r²SCAN+rVV10//rev-vdW-DF2 gives NH3* → NH2* + H* on Ru(0001) at an hfac precoverage of 1.3 nm⁻² (1.59 nm² cell, hfac: hexafluoroacetylacetonate) (remark: the same calculation in rev-vdW-DF2 missed its lab check on clean surfaces' barriers) an activation barrier relative to the adsorbed reactant of 1.67 eV and a reverse activation barrier from the separately adsorbed products of 1.48 eV.
DFT (r2SCAN) predicts that a Ga atom (neighbours O at 1.83, 1.86 and 1.89 Å; H at 1.62 Å; nearest metal Ga at 2.81 Å; 1.62 Å from the defect) at an O vacancy with one H 3.4 Å away (charge -1; as H on metal; the missing O was bonded to 2 In, 1 Ga and 1 Zn; the metals nearest to the vacant site are In at 1.5 Å, In at 1.8 Å, In at 2.6 Å, In at 2.8 Å and Ga at 3.4 Å) in amorphous mixed oxide of indium, gallium and zinc in the atomic proportions 2:3:1 (remark: such values missed their lab check; a learned potential made the glass; metals trap two of the electrons, and in HSE06 such forms are almost never as stable as charge +1) has a ⁷¹Ga quadrupole coupling constant (C_Q) of 15.2 MHz and an asymmetry parameter η of the electric field gradient tensor of 0.76.
binary-encounter-Bethe (BEB) theory on G0W0 levels//ωB97X-D3(BJ) predicts that gaseous IrMe(CO)4 (name: tetracarbonyl(methyl)iridium) (remark: not checked against measurements) has a total electron impact ionisation cross-section at 10 eV of 0.289 Å², a total electron impact ionisation cross-section at 12 eV of 1.20 Å², a total electron impact ionisation cross-section at 15 eV of 2.83 Å², a total electron impact ionisation cross-section at 20 eV of 6.71 Å², a total electron impact ionisation cross-section at 30 eV of 13.4 Å² and a total electron impact ionisation cross-section at 50 eV of 19.3 Å².
DFT (PBEsol) gives adsorbed Fe cluster of size n = 3 on Ti(0001) (most stable structure located, not reacted with the substrate) (remark: the same calculation in r2SCAN+rVV10 missed its lab check; includes a change of the slab's own moment; rests on an intact structure that is metastable against reacting with the surface; the program warned about an electronic state; the slab's magnetism may be an artefact; its magnetic state differs between methods) an energy released per atom when isolated adatoms aggregate into the cluster (positive if exothermic) of 0.00 eV and a dissociation energy for loss of one atom as an isolated adatom of 0.09 eV.
r²SCAN+rVV10 gives a 2-atom iron cluster supported on monolayer PtSe2 in the 1T phase (lowest in energy among the heaped or upright isomers) a minimum Fe–Fe distance within the cluster of 2.23 angstrom, a distance to the nearest surface Se atom of 2.37 angstrom, a cluster net charge from Bader analysis of 0.82 e, a net Hirshfeld spin moment of the cluster of 6.7 Bohr magnetons and a binding energy of the cluster to the surface, relative to the free cluster in the same frozen geometry (positive if bound) of 2.46 eV.
DFT (r2SCAN) gives substitutional Se (SeC) in diamond (C) (total magnetic moment 0 μB for q = +2 and 1 μB for q = +1) a ΔQ in the one-dimensional configuration coordinate diagram (+2/+1) of 1.52 amu^½ Å and a maximum displacement of any atom between the q = +2 and q = +1 geometries of 0.15 angstrom.
harmonic transition-state theory on r²SCAN+rVV10//rev-vdW-DF2 gives the surface reaction Al(C2H5)3Cl* + RuCl(CO)3* ⟶ Al(C2H5)2Cl* + Ru(C2H5)Cl(CO)3* on the Al/Ru-terminated RuAl(110) slab (remark: the same calculation in rev-vdW-DF2 missed its lab check on barriers; a bond is so stretched that an adsorbate may be little more than its pieces; a lower path, on which other bonds change too, may exist; the barrier may be far too high, as the path may not begin at the reactant's lowest pose; only an estimate, as no saddle converged; the slab's lower magnetic state isn't used) a log10 of the site-normalized forward rate constant in s⁻¹ at unit coverages, 200 °C of -10.3, a log10 of the site-normalized forward rate constant in s⁻¹ at unit coverages, 300 °C of -6.4 and a log10 of the site-normalized forward rate constant in s⁻¹ at unit coverages, 400 °C of -3.7.
DFT (r2SCAN) gives Zn on Si's site next to interstitial Na in diamond cubic Si (Fd-3m) (net spin 1 μB at charge 0 and 0 μB at charge -1) (remark: less sure for a partly filled level; depends on the cell's size; such barriers missed their lab check, and real ones can be far lower) a Marcus barrier for hole capture in charge state -1 of 0.11 eV.
DFT (r2SCAN) predicts that a freestanding (110) thin film (t = 0.95 nm) of intermetallic ScAl (Pm-3m, #221) (4-layer slab) has a geometry-optimised interlayer separation (layers 1 and 2 from the top) of 2.395 angstrom, a geometry-optimised interlayer separation (layers 2 and 3 from the top) of 2.482 angstrom and a geometry-optimised interlayer separation (layers 3 and 4 from the top) of 2.395 angstrom.
r²SCAN with HSE06 band edges gives an In atom occupying a Si lattice site (InSi) in zircon (ZrSiO4) (remark: such peaks were too low in GaN; this method missed its lab check on levels) an emission peak energy for radiative electron capture in charge state 0 of 4.47 eV.
HSE06 on r²SCAN geometries predicts that an O atom (of a hydroxyl; neighbours In at 2.18 Å (which has 6 O), Ga at 2.24 Å (6 O), In at 2.25 Å (6 O); H at 0.979 Å; 0.98 Å from the defect) at interstitial H (charge +1; as a hydroxyl; nearest metals Ga at 2.6 Å, In at 2.7 Å, In at 2.8 Å, In at 2.8 Å and Ga at 3.1 Å) in In-Ga-O in the amorphous phase (In:Ga at. ratio 2:1) (remark: such values missed their lab check; a learned potential made the glass) has a ¹⁷O quadrupolar coupling constant C_Q of -5.83 MHz and an asymmetry parameter η of the electric field gradient tensor of 0.70.
r²SCAN+rVV10//rev-vdW-DF2 predicts that H2O* on Si/Ti-terminated Ti5Si3(0001) (remark: the same calculation in rev-vdW-DF2 missed its lab check; run without spin, with rev-vdW-DF2's change with spin added; the program warned about an electronic state) has an adsorbate binding energy (negative = attractive) of -1.03 eV.
RPBE//r²SCAN+rVV10 gives the etch reaction FeF3(s) + 3 HCl(g) → FeCl3(g) + 3 HF(g) of bulk solid FeF3 (R-3c) (remark: only r2SCAN+rVV10 has a lab check's verdict) an overall reaction energy per atom removed of 0.25 eV.
RPBE on rescaled r²SCAN geometries gives a free-standing 1.14 nm thick (001) film of TaP (I41md) (8 atomic layers, unlike faces with the top one Ta-terminated, with 9 Cl atoms/nm² adsorbed in an ordered layer on the top face, 300 K, current along the more conductive in-plane <100> axis) (remark: not checked against measurements; for the clean film: functionals differ widely on its moments) a ballistic conductance ratio G/G_clean (same crystallographic direction) of 0.944.
ωB97M-V//r²SCAN+rVV10 predicts that the reaction Sn(CH3CN)* + 4 F* → Sn vacancy + SnF4(CH3CN)(g) at a top Sn atom (originally bonded to 6 F) on (001) surface of SnF4 (1.65 nm² supercell) (remark: not checked against measurements) has an energy to desorb the etch product of 4.47 eV.
ωB97X-D3(BJ) gives the pre-reactive complex for the protonolysis reaction Zr(CH3O)Cl3 + CH3OH → Zr(CH3O)2Cl2 + HCl in the gas phase (S = 0) a r_Zr–Cl (bond cleaved in the reaction) of 2.39 angstrom, a MBO(Zr–Cl) for the bond broken during the reaction of 0.90, a r_H–O (bond cleaved in the reaction) of 0.97 angstrom, a MBO(H–O) for the bond broken during the reaction of 0.94, a r_Zr–O (bond formed during the reaction) of 2.33 angstrom and a Mayer bond index of the Zr-O bond that the reaction creates of 0.28.
transition-state theory on rev-vdW-DF2//r²SCAN+rVV10 predicts that the reaction O-Ni(C5H5)* + N2H4 → O-Ni(NHNH2)* + CpH (co-reactant's ligand exchange; following O-H* + NiCp2 → O-Ni(C5H5)* + CpH; the grafted Ni is bonded to one O of the surface) on low-cristobalite SiO2(101) with 4.9 single silanol groups per square nanometre (1.63 nm² supercell) (remark: r2SCAN+rVV10 missed its lab check on barriers) has a log10 r (r in s⁻¹ per free site), from the gas phase at 1 Torr and 200 °C of -6.5, a log10 r (r in s⁻¹ per free site), from the gas phase at 1 Torr and 300 °C of -5.3, a log10 r (r in s⁻¹ per free site), from the gas phase at 1 Torr and 400 °C of -4.4, a log10 of the rate constant in s⁻¹ from the adsorbed state at 100 °C of -9.2, a log10 of the rate constant in s⁻¹ from the adsorbed state at 200 °C of -4.6 and a log10 of the rate constant in s⁻¹ from the adsorbed state at 300 °C of -1.6.
PBE0-D3(BJ)/SMD//B3LYP-D4 with no outer waters gives the aqueous conversion of [VO(C6H5O7)(OH)(H2O)]⁻ (distorted octahedral, singlet, ligand bound by 1 alcohol O and 2 carboxyl O, protonated at carboxyl O) to [VO(C6H6O7)(OH)2]⁻ (trigonal bipyramidal, singlet, ligand bound by 1 alcohol O and 1 carboxyl O, protonated at carboxyl O ×2) (balanced by liquid water; ligand, in any protonation state: citrate) (remark: not checked against measurements) a standard Gibbs energy difference (products − reactants) at 25 °C of 1.4 kJ/mol.
DFT (r2SCAN) gives an O atom (bonded to 2 Ga and 1 Zn; 3.18 Å from the defect) at an O vacancy holding two H (charge +2; as one H on metal and a hydroxyl; the missing O was bonded to 3 Ga; nearest metals Ga at 1.5 Å, Zn at 2.9 Å, Ga at 3.0 Å, Ga at 3.0 Å and Ga at 3.0 Å) in amorphous In-Ga-Zn oxide (In:Ga:Zn = 1:4:1) (remark: not checked against measurements; a learned potential made the glass; includes a lasting rearrangement of the glass; without the cell's charged background, about 0.2 eV higher per unit of positive charge; with the core hole its sign may differ) an initial-state O 1s core-level binding energy shift relative to the O average in the defect-free film of 0.77 eV and an O 1s binding energy shift without final-state effects, relative to the same atom in the absence of the defect of 0.41 eV.
LAK on r²SCAN geometries gives a Zn atom (bonded to 5 O; 2.68 Å from the defect) at an O vacancy (charge +2; the missing O was bonded to 4 Zn; nearest metals Zn at 1.9 Å, Zn at 2.2 Å, Zn at 2.4 Å, Zn at 2.7 Å and Zn at 2.9 Å) in amorphous In-Ga-Zn oxide (In:Ga:Zn = 1:1:2) (remark: such values missed their lab check; a learned potential made the glass) a C_Q (e²qQ/h) of ⁶⁷Zn of 15.0 MHz.
harmonic transition-state theory on RPBE//rev-vdW-DF2 predicts that the reaction Zr(cyclo[CCHCHCHCH])CpCl2* → ZrCpCl2* + cyclo[CCHCHCHCH]* on Al-terminated D023-ZrAl3(110) has a log10 k_f(200 °C) in s⁻¹ of 9.9, a log10 k_f(300 °C) in s⁻¹ of 10.4, a log10 k_f(400 °C) in s⁻¹ of 10.7 and a log10 of the reverse rate constant in s⁻¹ at 300 °C, per site at unit coverages of 6.6.
hybrid DFT (HSE06) predicts that Hf on Si's site next to Si on N's site in β-Si3N4 (P63/m) (in its lowest form at each charge) (remark: the pair may not be bound; not checked against measurements) has a relaxation volume in charge state -1 with the Fermi level at the valence band maximum of 14.1 Å³, a relaxation volume of the defect with charge -1, electron chemical potential at the CBM of 11.9 Å³, a strain derivative of the defect formation energy, dE_f/dε, for biaxial tension in the (001) plane, q = -1, E_F at the VBM of -351 meV/%, a lowest slope of formation energy vs. tensile strain among defect orientations, uniaxial stress along [100], charge -1, Fermi level at the valence band maximum of -184 meV/% and a maximum strain derivative of the defect formation energy over orientations, uniaxial tension along [100], charge state -1, Fermi level at the VBM of 26 meV/%.
BEEF-vdW on rescaled rev-vdW-DF2 geometries gives inward diffusion of H at the Mo(100) surface (1.3 H atoms/nm², from its most stable site up to 2.15 Å deep to that 2.15 to 4.3 Å deep) (remark: the same calculation in rev-vdW-DF2 missed its lab check) an overall ΔE‡ (no ZPE correction) of 0.34 eV.
harmonic transition-state theory on rev-vdW-DF2 gives dissociation of adsorbed SiHF2 into SiF2* and H* on Si-terminated Mo5Si3(110) (remark: this method missed its lab check on barriers) a log10 k_f(200 °C) in s⁻¹ of 5.2, a log10 k_f(300 °C) in s⁻¹ of 6.7, a log10 k_f(400 °C) in s⁻¹ of 7.7 and a log10 of the reverse rate constant in s⁻¹ at 300 °C, per site at unit coverages of 5.8.
ωB97X-D3(BJ) gives the product complex of the gas-phase protolysis Rh(EtCp)(cod) + N2H4 → Rh(NH2NH)(cod) + EtCpH (singlet; EtCpH: 1-ethylcyclopentadiene, cod: 1,5-cyclooctadiene) a S − S(separated reactants) at 298 K and 1 bar of -179.0 J/(mol K) and a net charge of the first reactant fragment from Hirshfeld population analysis of 0.02 e.
rev-vdW-DF2 predicts that an ordered monolayer of the sulfonic acid C4H10O3S (R-SO3H → RSO3* + H*, R = butyl, H* on a surface anion) on bare tetragonal SrTiO3(001), TiO2-ended (remark: this kind of calculation missed its lab check) has a surface density that minimises the energy per adsorbed molecule (2.2, 3.3 and 4.95 compared) of 3.30 molecules/nm².
DFT (r2SCAN) gives a Zn atom (bonded to 4 O; 3.05 Å from the defect) at an O vacancy (charge +2; the missing O was bonded to 1 Ga and 2 Zn; nearest metals Zn at 2.1 Å, Zn at 2.3 Å, Ga at 2.9 Å, Zn at 3.1 Å and Zn at 3.2 Å) in amorphous mixed oxide of indium, gallium and zinc in the atomic proportions 1:1:4 (remark: such values missed their lab check; a learned potential made the glass) a C_Q (e²qQ/h) of ⁶⁷Zn of 32.4 MHz and an asymmetry parameter η of the electric field gradient tensor of 0.07.
RPBE//rev-vdW-DF2 predicts that the elementary step AlH(CH3)2* → Al(CH3)2* + H* on the Al/Ni-terminated NiAl(110) surface precovered by 1.2 iPr-dad nm⁻² (1.64 nm² cell, iPr-dad: 1,4-diisopropyl-1,4-diazabutadiene) has an activation barrier relative to the adsorbed reactant of 0.12 eV, a reverse activation barrier from the separately adsorbed products of 0.18 eV and a transition-state energy referenced to the vapour-phase reactant of -0.63 eV.
HSE06 (partly with r²SCAN force constants) + T-matrix and Boltzmann transport gives Ni on In's site in bixbyite In2O3 (Ia-3) (S6-symmetric In site, charge -1, 2 unpaired electrons, no free-carrier scattering, 1e20 defects/cm³) (remark: the same calculation in r2SCAN missed its lab check on dopants that give free carriers; the defect's scattering is probably a little low; leaves out scattering by the defect's spin or reorientation) a mean defect-induced phonon scattering rate at 0.5 THz of 0.0066 ns⁻¹, a mean defect-induced phonon scattering rate at 1 THz of 0.10 ns⁻¹, a mean defect-induced phonon scattering rate at 1.5 THz of 0.51 ns⁻¹, a mean defect-induced phonon scattering rate at 2 THz of 1.7 ns⁻¹, a mean defect-induced phonon scattering rate at 3 THz of 19 ns⁻¹ and a mean defect-induced phonon scattering rate at 4 THz of 32 ns⁻¹.
r²SCAN ΔSCF gives a hydroxyl's O at interstitial H (charge -1; with two electrons trapped on metals) in amorphous mixed oxide of indium, gallium and zinc in the atomic proportions 1:2:1 (remark: a learned potential made the glass; some sites may ionize in a larger cell; most sites include a lasting rearrangement of the glass; most sites are probably less stable than at charge +1) a 1-standard-deviation spread of the O 1s XPS chemical shift over 33 sites of 0.58 eV.
HSE06 on r²SCAN geometries predicts that a Ga atom (bonded to 4 O; 3.77 Å from the defect) at interstitial H (charge -1; as a hydroxyl; nearest metals Ga at 2.4 Å, Ga at 2.4 Å, Ga at 2.5 Å, Ga at 3.0 Å and Ga at 3.2 Å) in amorphous-phase Ga2O3 (remark: such values missed their lab check; a learned potential made the glass; metals trap two of the electrons; the sign means little, as η is near 1) has a ⁷¹Ga quadrupole coupling constant (C_Q) of -9.7 MHz.
PBEsol on HSE06 geometries gives a Hf atom occupying a Ge lattice site adjacent to a vacancy on the Ge sublattice (HfGe–VGe) in quartz-type GeO2 (charge -1, spin 1/2, about C1 symmetry, nucleus: Ge with 4 O at 1.70 to 1.78 Å, 4.01 Å from the atom with the most spin) a C_Q(⁷³Ge) of 38.8 MHz and a Voronoi spin population of the atom of 0.002 electrons.